Simulation summary

compound & symmetry & functional & coherence length without defects [nm] & product of λ and the phonons' mean square energy [meV²] & spread of the superconducting gap over the Fermi surface [%] & London penetration depth without defects [nm] & logarithmic mean energy of the phonons that couple [meV] \\
\hline
ThCd2 & P6/mmm & GGA-PBEsol & 422 & 49 & 36 & 47 & 8.1 \\
BaSrGa$_4$ & P6/mmm, #191 & GGA-PBEsol & 407 & 93 & 63 & 76 & 10.5 \\